Computed values

Task: estimate the ωB97M-V//ωB97X-D3(BJ) result for gaseous SnF4(OH2) (name: aquatetrafluorotin).
Answer: Sn-centred 5s character of the orbital holding the additional electron in the fragmented anion 44 %, F-centred 2p character of the orbital holding the additional electron in the fragmented anion 33 %, Sn-centred 5p character of the orbital holding the additional electron in the fragmented anion 18 %, excess-electron MO character beyond the occupied free-atom AO shells in the dissociated anion 5 % and r<sub>rms</sub> of the excess-electron orbital (fragmented anion) 1.8 Å